Computed values

FeTiLa2O6 (space group R-3) by HSE03 → net spin moment 0.40 Bohr magnetons per atom